Simulation summary

F on O's site in LaAuO (space group P4/nmm) (in the growth that favours it most) was studied in r2SCAN with HSE06 band edges (remark: further charges may be stable; The perfect crystal gains by a distortion that a defect or a carrier set off in another calculation, so it is probably unstable at 0 K, and these numbers are for the undistorted form; Its formation energy is below zero at every Fermi level, so either the crystal takes up this defect in bulk, or a competing phase that would limit it isn't listed), where its E_form (EF at midgap) equals -0.39 eV.
Within r2SCAN + spin-orbit coupling, Y₂ScVO₆ (space group R3, rhombohedral) is found to have a magnetocrystalline anisotropy K of -0.15 MJ/m³ and a MCA energy of -0.11 meV per magnetic atom.
MnRu₅ (space group P-62m, hexagonal) was studied in r2SCAN, where its asymptotic Curie temperature equals 138 K.
Within r2SCAN, Hg₃HfSe₂F₆ (space group P-3m1, trigonal) is found to have an electric field gradient Vzz at Hg of -57.5 ×10²¹ V/m², an EFG asymmetry (Hg) of 0.20, a size of the Hg NMR quadrupolar coupling CQ of 538 MHz, a highest NQR transition frequency for Hg of 271 MHz and an electric field gradient Vzz at Hf of 5.23 ×10²¹ V/m².
Within r2SCAN + spin-orbit coupling, Ca₂CrVO₆ (space group P2₁/c, monoclinic) is found to have a magnetocrystalline anisotropy K of 0.0011 MJ/m³ and a MCA energy of 0.0007 meV per magnetic atom.
Within r2SCAN, KBe₂B₃O₇ (space group C2/c, monoclinic) (temperature: 600 K) is found to have a median free path of the heat carriers of 4.5 nm and a κ-weighted median phonon relaxation time of 1.7 ps.
Within r2SCAN, Ba₂Pd₃AuIn₄ (space group P-4m2, tetragonal) is found to have a size of the Au NMR quadrupolar coupling CQ of 293 MHz and a highest NQR transition frequency for Au of 146 MHz.
Within r2SCAN + spin-orbit coupling, ordered Hf₀.₂₅Zr₀.₇₅Co₂ (space group R3m, rhombohedral) is found to have a Hf orbital moment for magnetization along the a axis of -0.023 μ_B.